Computed values

r2SCAN+rVV10 run on single Hf adatom on clean ZrN(100) (remark: the program warned about an electronic state) finished: d(ad–N), shortest, most stable site = 2.03 Å, vertical distance above the outermost atom of the clean surface, at the minimum-energy site = 1.99 Å, net atomic charge from Bader analysis at the most stable site = 0.14 e, adatom local spin magnetic moment, magnitude, by Hirshfeld analysis at the energetically most favorable site = 0.87 μB
rev-vdW-DF2 run on aminated monoclinic HfO2(001) with 3.8 bridging NH2 and 3.8 bridging OH per square nanometre, band of the bend of NH bonded to three Hf (the higher in wavenumber of 2 such; one mode per cell) at the reacting site after the step N-H* + HfCl4 → N-HfCl3* + HCl, cell area 1.1 nm² (remark: such values missed their lab check in r2SCAN+rVV10; the product may have lower forms) finished: harmonic vibrational wavenumber ν̃ = 756 cm⁻¹
r2SCAN+rVV10 run on bare Ta(110), reaction Ru(dmbd)(CO)3 → Ru(dmbd)(CO)2* + CO* (dissociative adsorption; dmbd = 2,3-dimethylbutadiene), 1.23 nm² cell (remark: not checked against measurements) finished: reaction energy at the most stable site found, from separated reactants to product = -8.90 eV
harmonic transition-state theory on optB88-vdW//rev-vdW-DF2 run on surface reaction HCOOH(ads) → CHOH(ads) + O(ads) on Cp-covered Mo(110) (2.3 Cp nm⁻²), surface cell area 1.75 nm² (remark: the same calculation in rev-vdW-DF2 missed its lab check on clean surfaces' barriers; the barrier may be too high, as the path starts above the reactants' lowest state) finished: log10 k_f(200 °C) in s⁻¹ = 8.2